First-principles data

Within r²SCAN, an O atom (bonded to 3 In; 2.72 Å from the defect) at an O vacancy holding two H (charge +2; as one H on metal and a hydroxyl; the missing O was bonded to 2 In and 1 Ga; nearest metals Ga at 1.9 Å, In at 2.0 Å, In at 2.3 Å, Ga at 3.3 Å and Zn at 3.6 Å) in a-InGaZnO4 (cooling rate 3 K/ps) (remark: not checked against measurements; a learned potential made the glass; without the cell's charged background, about 0.2 eV higher per unit of positive charge; with the core hole its sign may differ) is found to have an initial-state O 1s core-level binding energy shift relative to the O average in the defect-free film of -0.17 eV and an initial-state O 1s core-level binding energy shift relative to the same atom in the defect-free structure of 0.29 eV.